Crystal & Space group & Case & Method & Remark & Result \\
\hline
hydroxylated α-cristobalite SiO$_2$(101) (single silanols, 4.9 OH/nm²) & - & band of the Si-O stretch of O bonded to Hf and Si (mixed with the symmetric N-C stretch of CH3 bonded to N; the lower in wavenumber of 2 such; one mode per cell) at the reacting site after the step Hf-O-H* + SiH(NMe2)3 → Hf-O-SiH(NMe2)2* + HNMe2 (earlier: HfCl4 binds at O-H and loses Cl as HCl, then H2O replaces the grafted group's Cl with OH, releasing HCl (three times)), 1.6 nm² cell & rev-vdW-DF2 & such values missed their lab check in r2SCAN+rVV10; the product may have lower forms & harmonic frequency 908 cm⁻¹ \\
hydroxylated (-111) surface of monoclinic HfO$_2$ with 2.3 terminal OH/nm² and 2.3 bridging OH/nm² & - & band of the bend of OH bonded to two Hf (the lower in wavenumber of 2 such; 2 modes per cell) at the reacting site after the step O-H* + MoF6 → O-MoF5* + HF, 1.3 nm² cell & rev-vdW-DF2 & such values missed their lab check in r2SCAN+rVV10; other bonds also changed, which the equation doesn't show; the product may have lower forms & intensity-weighted band centre (harmonic) 852 cm⁻¹ \\
bare Ru(0001) & - & band of the skeletal bend at N bonded to two C and Ta (mixed with the Ta-N stretch of N bonded to two C and Ta; rock of CH3 bonded to N; one mode per cell) at the reacting site after the step Ta(NMe2)5 → Ta(NMe2)4* + NMe2*, 1.0 nm² cell & r²SCAN+rVV10 & such values missed their lab check in r2SCAN+rVV10; the product may have lower forms & harmonic frequency 528 cm⁻¹; harmonic wavenumber ν̃ of the deuterated analogue (D instead of H) 450 cm⁻¹ \\
monoclinic ZrO2 & P21/c & C on O's site next to Si on Zr's site, charge +3, at a 3-fold site of O, C1 symmetry, local vibrational mode: the 3rd highest of 3 & HSE06 at r²SCAN's lattice & its lab check passed, but had no case like this; may lie within the host's longitudinal optical band & harmonic vibrational frequency 832 cm⁻¹ \\
otherwise H-terminated Si(111) & - & band of the Si-H stretch of SiH bonded to three Si (one mode per cell) at the reacting site after the step Si2H6(g) → Si2H5* + H* (at two neighbouring top atoms (bare Si and bare Si)), 1.2 nm² cell & rev-vdW-DF2 & the product may have lower forms & harmonic frequency 2067 cm⁻¹ \\
β-Si3N4(0001) with 6.0 NH2 and 6.0 NH per nm² & - & band of the antisymmetric Si-N stretch of N bonded to Hf and two Si (one mode per cell) at the reacting site after the step N-H* + HfI4 → N-HfI3* + HI, 1.5 nm² cell & r²SCAN+rVV10 & such values missed their lab check in r2SCAN+rVV10; the product may have lower forms & harmonic frequency 1048 cm⁻¹; harmonic wavenumber ν̃ of the deuterated analogue (D instead of H) 1036 cm⁻¹ \\
hydroxylated α-Al2O3(0001), with 15.3 bridging OH per nm² & - & band of the O-H stretch of weakly hydrogen-bonded OH bonded to two Al (the higher in wavenumber of 2 such; one mode per cell) at the reacting site before the step O-SiMe3* + Al2Me6 → O-Al2Me5* + SiMe4 (earlier: SiMe3(NMe2) binds at O-H and loses NMe2 as HNMe2), 1.4 nm² cell & r²SCAN+rVV10 & such values missed their lab check in r2SCAN+rVV10 & harmonic frequency 3890 cm⁻¹; harmonic wavenumber ν̃ of the deuterated analogue (D instead of H) 2831 cm⁻¹ \\
wurtzite GaN & P63mc & P on N's site next to interstitial N, charge -1, C1 symmetry, local vibrational mode: the highest of 3 found about its light atoms, shared by the defect's P and N & RPBE at r²SCAN's lattice & - & harmonic vibrational frequency 931 cm⁻¹ \\